## C₆H₄N₄O₂Zn (P2₁2₁2₁, no. 19)
r²SCAN+rVV10 results
electron DOS effective mass: 8.4 m_e
conduction-band effective DOS at room temperature: 6.1e+20 cm⁻³
ΔE to next CB: 0.00 eV
effective mass of a hole (m*h): 10 m_e
hole density-of-states effective mass: 8.2 m_e
effective DOS Nv (T = 300 K): 5.9e+20 cm⁻³